excess Mg atom in non-crystalline Ru37Ta37N26, relaxed from the largest voids, mean over sites
functional: RPBE on r2SCAN geometries
remark: the same calculation in r2SCAN missed its lab check; a learned potential made the glass; single hops understate the barrier to diffusion
lowest single-hop migration barrier: 1.61 eV
solution energy at the saddle point of the lowest-barrier hop, relative to bulk Mg: 2.17 eV

AlBr3* → AlBr2* + Br* on W(110)
functional: harmonic transition-state theory on r2SCAN+rVV10//rev-vdW-DF2
remark: the same calculation in rev-vdW-DF2 missed its lab check on barriers; a pose with a barely broken bond is lower
log10 of the rate constant of the forward reaction in s⁻¹ at 200 °C: 12.3
log10 of the rate constant of the forward reaction in s⁻¹ at 300 °C: 12.3
log10 of the rate constant of the forward reaction in s⁻¹ at 400 °C: 12.3

aqueous cleavage of the Si-N bond of Si(OSi(OH)3)(OH)2-NHSiH3 (a cluster model of nitride with silica on it) by HF2⁻, 3 further explicit waters, etchant at 1 mol/L, associative path
functional: ωB97M-V/C-PCM//B3LYP-D4
remark: this method missed its lab check; ωB97M-V's Si-N barriers are far below those from measured etch rates
Gibbs free energy barrier at 25 °C (largest rise from the reactants or any preceding minimum): 47.4 kJ/mol
log10(k_Eyring/s⁻¹) per bond at 25 °C with 1 mol/L etchant: 4.5

dissociative electron attachment to gas-phase CF2CFCF2 yielding CF2CFCF⁻ + F, parent molecule: pentafluoroallyl radical
functional: r2SCAN-D4//ωB97X-D3(BJ)
remark: not checked against measurements
thermodynamic threshold (T = 0 K): 2.98 eV

C2H4 on Al-terminated theta-phase CuAl2(001) with a preadsorbed nitrogen density of 10.9 × 10¹⁴ atoms/cm², 1.46 nm² cell
functional: rev-vdW-DF2
remark: the surface itself rearranges; may include a further rebuilding of the surface
q_ads (Bader): -1.41 e
adsorption-induced work function change: 0.38 eV
harmonic ν_max of the adsorbate: 2947 cm-1

Al1 Cu1 in C2/m, no. 12, jump of one matrix aluminum atom into an adjacent vacant aluminum site, 2.87 Å jump with fractional vector 0.16, -0.5, -0.04, from the 2d Al site to the 4i Al site whose nearest neighbor is Cu at 2.43 Å, cell with β = 125°
functional: PBEsol + a wind-force scattering model
remark: the same calculation in r2SCAN missed its lab check
electromigration wind-force coefficient K, Z*_wind × ρ, with j parallel to the jump vector (negative = force in the direction of electron flow): -75 μΩ-cm

Cl-adsorbed Mo(110) (θ = 7.2 Cl/nm², initially adsorbate-free surface), 0.84 nm² cell
functional: r2SCAN+rVV10
remark: from a provisional projection
baseline mean ICOHP per surviving Mo–Mo back bond, prior to modification, surface Mo that goes on to bond 1 added Cl: -2.27 eV
back-bond strength as mean ICOHP after modification, intact Mo–Mo bonds of surface Mo bonded to 1 added Cl: -2.21 eV

OH-terminated amorphous HfO2 (6.7 OH nm⁻²), intact adsorbed 1,3-dimethylimidazol-2-ylidene, coverage 0.84 per nm²
functional: r2SCAN on r2SCAN+rVV10 geometries
remark: one small patch, and a learned potential made the glass
ΔE_vac (adsorbate-covered minus adsorbate-free surface): -0.76 eV

amorphous In-Zn oxide (In:Zn = 1:1), In atom (bonded to 5 O; 3.92 Å from the defect) at an O vacancy holding one H (charge -1; as H on metal; the missing O was bonded to 2 In and 1 Zn; nearest metals In at 1.6 Å, In at 1.8 Å, Zn at 2.3 Å, In at 3.2 Å and In at 3.3 Å)
functional: r2SCAN meta-GGA
remark: such values missed their lab check, which had only other elements; a learned potential made the glass; the structure isn't a minimum in HSE06; it may ionize in a larger cell; metals trap two of the electrons, and in HSE06 such forms are almost never as stable as charge +1
QCC C_Q for In-115: -201 MHz
electric-field-gradient (EFG) asymmetry η: 0.16

surface reaction Ru(C2H5)(CO)2_ads → Ru(CO)2_ads + C2H5_ads over Ru(0001)
functional: rev-vdW-DF2
Ru–C distance in the transition state, breaking bond: 3.46 angstrom
magnitude of the imaginary vibrational wavenumber at the saddle point, slab kept rigid: 68 cm-1
total net Bader charge of the adsorbed species in the TS geometry: -0.48 e
ZPE difference between transition state and initial state: -0.06 eV

amorphous SiO2 with a surface Si-CH3 density of 4.1 nm⁻², C atom (in a molecule with no bond to the surface; bonded to 3 H and N; one of 8 alike) of intact adsorbed Sn(NMe2)4, coverage 0.69 per nm²
functional: r2SCAN on r2SCAN+rVV10 geometries
remark: one small patch, and a learned potential made the glass
Bader effective charge of carbon in the ground state: 0.42 e
Bader charge of C with the core hole (hole charge included): -0.73 e
extra electrons in the adsorbate's Bader volumes with the core hole relative to the ground state (overestimate of charge transfer): 0.04
range (max − min) of C 1s shifts over like atoms in the initial-state approximation: 0.21 eV

ZnMe2 adsorbed on Si(100)-(2×1), with one H on each dimer atom, coverage 0.85 per nm², intact
functional: ωB97M-V//r2SCAN+rVV10
remark: not checked against measurements; at best metastable, as a reacted form is lower in r2SCAN+rVV10
adsorption energy E_ads (negative = exothermic): -0.42 eV